Calculated properties

When trigonal ordered HfS1.75Se0.25 in No. 156 (biaxially strained by -0.75% in the (0001) plane) is calculated with PBE+D3(BJ) (remark: doubtful), the static dielectric constant ε_0 is 32.1.